{"formula": "SnSi₇C₈", "sg": "Fmm2", "xc": "DD-RSH-CAM", "calculated largest gap near E_F [eV]": 2.317, "calculated energy of the lowest unoccupied state relative to the highest occupied state [eV]": 2.317}
{"formula": "PbCd₃S₄", "sg": "Cm", "case": "(010) surface, 6.3 Å thin film", "xc": "HISS+SOC", "electron affinity (EA) [eV]": 3.31}